Calculated properties

With PBEsol+DMFT, we obtain for tetragonal Al3 Co2 Ti3 (space group P4/mmm) a largest screened d-shell local moment in the paramagnetic phase of 0.316 μ_B, a largest instantaneous d-electron local moment of 1.672 μ_B and a mass enhancement m*/m of 1.363.
Calculations on hexagonal Mn1 S2 (space group P6<sub>3</sub>mc) (-3.6% biaxial strain in the (0001) plane, other dimensions held) with PBEsol+DMFT yield a largest screened d-shell local moment in the paramagnetic phase of 2.599 μ_B and a largest instantaneous d-electron local moment of 2.947 μ_B.
With PBEsol+DMFT, we obtain for orthorhombic Na3 Nb1 Se2 Te2 (space group Fmm2) a largest screened d-shell local moment in the paramagnetic phase of 0.032 μ_B and a largest instantaneous d-electron local moment of 1.684 μ_B.
With PBEsol+DMFT, we obtain for MoWRh2Co4 (space group Amm2) a largest screened d-shell local moment in the paramagnetic phase of 0.292 μ_B, a largest instantaneous d-electron local moment of 1.777 μ_B and a mass enhancement m*/m of 1.498.
Calculations on trigonal Mn2 Rh3 Sb1 (space group P-3m1) (+3% biaxial strain in the (0001) plane) with PBEsol+DMFT yield a largest screened d-shell local moment in the paramagnetic phase of 4.014 μ_B and a largest instantaneous d-electron local moment of 4.103 μ_B.
Calculations on tetragonal Ir1 Ni1 Si1 (space group P4/nmm) with PBEsol+DMFT yield a largest screened d-shell local moment in the paramagnetic phase of 0.088 μ_B, a largest instantaneous d-electron local moment of 0.985 μ_B and a mass enhancement m*/m of 1.149.
Calculations on tetragonal Cd2 Fe3 Sn1 (space group P4/mmm) with PBEsol+DMFT yield a largest screened d-shell local moment in the paramagnetic phase of 2.346 μ_B and a largest instantaneous d-electron local moment of 2.563 μ_B.
Calculations on monoclinic P1 Sb3 Ti1 (space group Pm) (+1% uniaxial strain along [010]) with PBEsol+DMFT yield a largest screened d-shell local moment in the paramagnetic phase of 0.303 μ_B, a largest instantaneous d-electron local moment of 1.662 μ_B and a mass enhancement m*/m of 1.206.
With PBEsol+DMFT, we obtain for PdCuAsO (space group P4/nmm) (-0.75% biaxial strain in the (001) plane) a largest screened d-shell local moment in the paramagnetic phase of 0.392 μ_B, a largest instantaneous d-electron local moment of 0.863 μ_B and a mass enhancement m*/m of 1.704.
With PBEsol+DMFT, we obtain for Hf2Co2Pt (space group P4/mbm) a largest screened d-shell local moment in the paramagnetic phase of 0.279 μ_B, a largest instantaneous d-electron local moment of 1.421 μ_B and a mass enhancement m*/m of 1.348.
Calculations on RuIr2Si2 (space group P-3m1) with PBEsol+DMFT yield a largest screened d-shell local moment in the paramagnetic phase of 0.139 μ_B, a largest instantaneous d-electron local moment of 1.405 μ_B and a mass enhancement m*/m of 1.103.
With PBEsol+DMFT, we obtain for D022 VPt<sub>3</sub> (+0.75% biaxial strain in the (100) plane) a largest screened d-shell local moment in the paramagnetic phase of 0.677 μ_B, a largest instantaneous d-electron local moment of 1.984 μ_B and a mass enhancement m*/m of 1.421.